Crystal	Space group	System	Functional	Remark	Result
wurtzite ZnO	P6_3mc, #186	Ni_Zn, defect charge +1, spin moment 3 μB, concentration 1·10²⁰ cm⁻³, RTA solution at T = 300 K, neglecting scattering by free electrons and holes	PBEsol (partly with r2SCAN force constants) + T-matrix and Boltzmann transport	the same calculation in r2SCAN missed its lab check on dopants that give free carriers; the defect's scattering is probably a little low; leaves out scattering by the defect's spin or reorientation	frequency below which phonons carry 50% of the heat 2.0 THz; MFP below which phonons contribute 50% of the lattice thermal conductivity 140 nm
C	Fd-3m	As on C's site, charge +1, no free-carrier scattering, 1e20 defects/cm³, 300 K, relaxation-time approximation	PBEsol (partly with r2SCAN force constants) + T-matrix and Boltzmann transport	the same calculation in r2SCAN missed its lab check on dopants that give free carriers; from a small supercell, whose images affect the defect strongly	frequency below which phonons carry 50% of the heat 7.7 THz; MFP below which phonons contribute 50% of the lattice thermal conductivity 190 nm
diamond-cubic Ge	Fd-3m	interstitial Ni, neutral, 1e20 defects/cm³, 300 K, relaxation-time approximation	PBEsol (partly with r2SCAN force constants) + T-matrix and Boltzmann transport	the same calculation in r2SCAN missed its lab check; the host's gap nearly or wholly closes in this functional; rough, as an atom is too loosely held to be harmonic; sensitive to a small gap between the defect's levels	frequency below which phonons carry 50% of the heat 0.96 THz; MFP below which phonons contribute 50% of the lattice thermal conductivity 870 nm
bixbyite In2O3	-	vacancy on the O sublattice, q = +2, defect density 1×10²⁰ cm⁻³, RTA at 300 K, without phonon-carrier scattering	PBEsol (partly with r2SCAN force constants) + T-matrix and Boltzmann transport	the same calculation in r2SCAN missed its lab check on dopants that give free carriers; the defect's scattering is probably a little low; the change in the bonds probably reaches beyond the atoms calculated; a lower structure may have been missed; this charge state may not be the stable one	frequency below which phonons carry 50% of the heat 1.3 THz; MFP below which phonons contribute 50% of the lattice thermal conductivity 120 nm
4H-SiC	-	Y_Si, 4H polytype, quasicubic silicon site, -1 charge state, defect density 1 × 10²⁰ cm⁻³, relaxation time approximation at 300 K without phonon-electron scattering	r2SCAN + T-matrix and Boltzmann transport	this method missed its lab check on dopants that give free carriers; the defect's scattering is probably a little low	frequency below which phonons carry 50% of the heat 2.6 THz; MFP below which phonons contribute 50% of the lattice thermal conductivity 960 nm
cubic BAs	F-43m, #216	Mg_B, q = -1, defect density 1×10²⁰ cm⁻³, RTA at 300 K, without phonon-carrier scattering	r2SCAN + T-matrix and Boltzmann transport	this method missed its lab check on dopants that give free carriers	frequency below which phonons carry 50% of the heat 2.5 THz; MFP below which phonons contribute 50% of the lattice thermal conductivity 280 nm
β-Si3N4	-	In_Si, q = -3, In relaxed off-site to a vacancy–interstitial-like geometry, no electron–phonon scattering, defect density 1e20 cm⁻³, T = 300 K, relaxation time approximation	r2SCAN + T-matrix and Boltzmann transport	this method missed its lab check on dopants that give free carriers; the defect's scattering is probably a little low; this method makes the pure crystal's conductivity far too high	frequency below which phonons carry 50% of the heat 3.6 THz; MFP below which phonons contribute 50% of the lattice thermal conductivity 110 nm
zinc blende GaAs	F-43m, #216	F_As, q = 0, F displaced into an interstitial–vacancy-like geometry, n_def = 1 × 10²⁰ cm⁻³, T = 300 K, BTE-RTA	r2SCAN + T-matrix and Boltzmann transport	this method missed its lab check	frequency below which phonons carry 50% of the heat 1.3 THz; MFP below which phonons contribute 50% of the lattice thermal conductivity 240 nm
zinc-blende InAs	F-43m	B on As's site, charge -2, no free-carrier scattering, 1e20 defects/cm³, 300 K, relaxation-time approximation	r2SCAN + T-matrix and Boltzmann transport	this method missed its lab check on dopants that give free carriers; the defect's scattering is probably a little low; the host's gap nearly or wholly closes in this functional	frequency below which phonons carry 50% of the heat 0.98 THz; MFP below which phonons contribute 50% of the lattice thermal conductivity 390 nm
cubic GaP	-	W_Ga, q = -1, defect density 1×10²⁰ cm⁻³, RTA at 300 K, without phonon-carrier scattering	PBEsol (partly with r2SCAN force constants) + T-matrix and Boltzmann transport	the same calculation in r2SCAN missed its lab check on dopants that give free carriers; the defect's scattering is probably a little low; from a small supercell, whose images affect the defect strongly	frequency below which phonons carry 50% of the heat 1.4 THz; MFP below which phonons contribute 50% of the lattice thermal conductivity 460 nm
MgO	Fm-3m, #225	Ca_Mg, BTE-RTA at 300 K, neutral defect density of 1e20 cm^-3	r2SCAN + T-matrix and Boltzmann transport	this method missed its lab check	frequency below which phonons carry 50% of the heat 6.1 THz; MFP below which phonons contribute 50% of the lattice thermal conductivity 38 nm
corundum (Al2O3)	-	N_O, q = -1, defect density 1×10²⁰ cm⁻³, RTA at 300 K, without phonon-carrier scattering	HSE06 (partly with r2SCAN force constants) + T-matrix and Boltzmann transport	the same calculation in r2SCAN missed its lab check on dopants that give free carriers; the defect's scattering is probably a little low	frequency below which phonons carry 50% of the heat 4.8 THz; MFP below which phonons contribute 50% of the lattice thermal conductivity 53 nm
zinc blende AlP	-	Ti_Al, q = +1, defect density 1×10²⁰ cm⁻³, RTA at 300 K, without phonon-carrier scattering	r2SCAN + T-matrix and Boltzmann transport	this method missed its lab check on dopants that give free carriers; the defect's scattering is probably a little low	frequency below which phonons carry 50% of the heat 2.4 THz; MFP below which phonons contribute 50% of the lattice thermal conductivity 240 nm
monoclinic HfO2	P2_1/c, #14	vacancy on the O sublattice, three-coordinate oxygen site, charge state +2, defect density 1 × 10^20 cm^-3, at 300 K, within the RTA, without electron-phonon scattering	r2SCAN + T-matrix and Boltzmann transport	this method missed its lab check on dopants that give free carriers; the defect's scattering is probably a little low; the host's anharmonic force constants fit less well than usual; a lower structure may have been missed; this charge state may not be the stable one	frequency below which phonons carry 50% of the heat 2.1 THz; MFP below which phonons contribute 50% of the lattice thermal conductivity 38 nm
2H-AlN	-	Cl_N, charge state 0, optimized geometry with off-center Cl, 1E20 defects/cc, 300 K, BTE-RTA	r2SCAN + T-matrix and Boltzmann transport	this method missed its lab check; the change in the bonds probably reaches beyond the atoms calculated	frequency below which phonons carry 50% of the heat 5.0 THz; MFP below which phonons contribute 50% of the lattice thermal conductivity 61 nm
ZnInGaO4	R3m, #160	ordered structure model, 300 K, RTA	HSE06 (partly with r2SCAN force constants) + Boltzmann transport (3- and 4-phonon and isotope scattering)	the real, disordered material conducts heat much less well	frequency below which phonons carry 10% of the heat 0.47 THz; frequency below which phonons carry 50% of the heat 1.9 THz; frequency below which phonons carry 90% of the heat 5.0 THz